{"formula": "HfNb₂VC₄", "sg": "I4/mmm", "case": "neutral antisite Nb on the Hf sublattice (Nb_Hf), 32-atom host supercell, chemical potentials taken from the elemental phases", "xc": "PBEsol", "formation energy [eV]": 0.61}
{"formula": "Ni7Al3", "sg": "C2/m", "case": "(010) surface, 5.4 Å film", "xc": "HSE06", "remark": "doubtful: it includes the strain energy of another functional's geometry", "surface energy [J/m2]": 2.25}